cinnabar-phase CdTe, +3% biaxial strain parallel to (10-10) by GGA-PBE (remark: doubtful) -> strain energy 10.49 meV atom⁻¹